DFT results

Formula & Space group & System & Functional & Result \\
\hline
HgCd4SSe4 & R3m & - & PET-MAD-S 1.6 (machine-learned potential) & bulk elastic modulus 50 GPa \\
SbIn3Te6 & P21/m & - & r2SCAN meta-GGA & density 5.703 g/cm³; mean distance to the closest neighbouring atom 2.819 angstrom; cell parameter a 12.04 angstrom; b-axis lattice constant 4.360 angstrom; c lattice constant 14.61 angstrom; conventional-cell β 110.8 ° \\
NaCuMnSe$_2$ & Cm & +1.6% equibiaxial strain in (001), other strain components zero & DFT (PBEsol) & total magnetic moment per atom 0.00 μ_B/atom \\
Ga$_4$NP$_3$ & P3m1 & +2% uniaxial deformation along [1$\bar{1}$00], cell otherwise fixed & r2SCAN meta-GGA & reflectance R at λ = 589 nm 27.87 %; refractive index at 589 nm 3.224; k at 589 nm 0.193; refractive index at 193 nm 1.863; k at 193 nm 2.760 \\
Ca$_2$In$_3$GaB$_4$O$_{14}$ & R3 & - & DFT (PBEsol) & cell volume per atom 15.2 Å³ per atom \\
FeGaAl & I4mm & at 4 GPa & PBE0 & cell volume per atom 12.1 Å³ per atom \\
Sc3Pd2Hg & P4/mmm & - & HSE06 hybrid DFT & computed band-gap energy 0.00 eV \\
TaMo & Fd$\bar{3}$m & same cell size and shape as WMo & r²SCAN+SOC & density of states within about 0.2 eV of the Fermi energy 0.644 states/eV per atom \\